First-principles data

With DFT-r2SCAN, we obtain for interstitial Os diffusion in V2AlC (vanadium aluminum carbide) (space group #194) (remark: not checked against measurements) a migration barrier (within the (001) plane) of 0.66 eV, a upper bound on the migration barrier (in all three dimensions) of 6.13 eV and a solution energy at the highest saddle (against bulk Os) of 4.04 eV.
With r2SCAN+rVV10//rev-vdW-DF2, we obtain for the reaction NiCp2(g) + 25 O3(g) → Ni(s) + 10 CO2(g) + 25 O2(g) + 5 H2O(g) (remark: this method missed its lab check, putting depositions too far uphill) an electronic reaction energy of -98.04 eV, a reaction free energy with each gas at 1 bar (200 °C) of -107.09 eV, a reaction free energy with each gas at 1 bar (300 °C) of -109.09 eV and a reaction free energy with each gas at 1 bar (400 °C) of -111.03 eV.